We ran PBEsol on ScLaS3 in Cmcm, #63 and found that its volume per atom is 21.4 Å^3/atom.
When Au3K3P2 in R-3m, #166 is calculated with r2SCAN, the calculated minimum direct band gap is 1.417 eV.
When Hf3S4Te2 in C2/m (-1% biaxial strain in the (100) plane) is calculated with mBEEF, the DOS within ~0.2 eV of E_F is 0.137 states/eV per atom.
When MoNb3S8 in R3m, #160 (+3% equibiaxial strain in (0001), other strain components zero) is calculated with optB88-vdW, the calculated bandgap is 0.00 eV.
When ordered GaP0.2As0.2Sb0.6 in R3m, #160 is calculated with SevenNet-0 (machine-learned potential) (remark: without LO-TO splitting), the highest Γ-point phonon frequency is 317 1/cm.
When HfCl2Br2 in P2/c, #13 is calculated with HSE06+D3, the cell parameter a is 6.487 Å, the b is 8.136 Å, the c-axis lattice parameter is 6.224 Å, the density ρ is 4.259 g/cm3, the mean nearest-neighbour distance is 2.458 Å and the interaxial angle β in the conventional cell is 103.7 degrees.
When GaCd2AgS4 in I-42m, #121 is calculated with r2SCAN (remark: without LO-TO splitting), the highest Γ-point phonon frequency is 338 1/cm.
We ran RPA@r2SCAN on InLiC in F-43m, #216 and found that its formation energy is 0.30 eV atom⁻¹.